Simulation summary

| formula | system | functional | remark | result |
|---|---|---|---|---|
| an O vacancy in amorphous In-Zn oxide (In:Zn = 1:3) | 153-atom sample no. 4, Fermi level at the conduction band minimum, against ½O2 | HISS | a learned potential made the glass; not checked against measurements | formation energy at the most stable site in charge state +2 3.28 eV; formation energy at the most stable site in charge state 0 3.03 eV |
| interstitial H in amorphous In-Ga-Zn oxide (In:Ga:Zn = 1:1:2) | mean over samples, Fermi level at the conduction band minimum, against ½H2 | HISS | a learned potential made the glass; not checked against measurements | formation energy at the most stable site in charge state +1 -0.68 eV; formation energy at the most stable site in charge state -1 (hydride only at charge -1) 0.19 eV |
| interstitial H in amorphous In-Ga-Zn oxide (In:Ga:Zn = 1:1:4) | 156-atom sample no. 4, Fermi level at the conduction band minimum, against ½H2 | HISS | a learned potential made the glass; not checked against measurements | formation energy at the most stable site in charge state +1 -0.67 eV; formation energy at the most stable site in charge state -1 (hydride only at charge -1) -0.29 eV |
| O vacancy in amorphous Ga–Zn–O with a cation ratio Ga:Zn of 1:5 | structure 2, 150 atoms per cell, EF = EC, μ = ½E(O₂) | DD-PBE0 | a learned potential made the glass; not checked against measurements; corrected for the glass's own relaxation | formation energy at the most stable site in charge state 0 2.46 eV |
| an O vacancy in amorphous In-Zn oxide (In:Zn = 5:1) | 174-atom sample no. 5, Fermi level at the conduction band minimum, against ½O2 | r2SCAN meta-GGA | a learned potential made the glass; not checked against measurements; corrected for the glass's own relaxation | formation energy at the most stable site in charge state +2 1.10 eV |
| hydrogen interstitial defect in a-Ga-Zn-O, Ga/Zn = 5/1 | structure 1, 174 atoms per cell, EF = EC, μ = ½E(H₂) | HISS | a learned potential made the glass; not checked against measurements; includes a lasting rearrangement of the glass | formation energy of a hydroxyl with two nearby trapped electrons at the most stable site in charge state -1 -0.46 eV |
| H_i in a-In-Ga-Zn-O (In:Ga:Zn = 2:3:1) | structure 5, 174 atoms per cell, EF = EC, μ = ½E(H₂) | HSE06 hybrid DFT | a learned potential made the glass; not checked against measurements | formation energy at the most stable site in charge state +1 -1.09 eV; formation energy at the most stable site in charge state -1 (hydride only at charge -1) 0.65 eV |
| H_i in a-In-Ga-Zn-O (In:Ga:Zn = 4:1:1) | structure 1, 174 atoms per cell, EF = EC, μ = ½E(H₂) | HSE06 hybrid DFT | a learned potential made the glass; not checked against measurements; includes a lasting rearrangement of the glass | formation energy of a hydroxyl with two nearby trapped electrons at the most stable site in charge state -1 0.28 eV |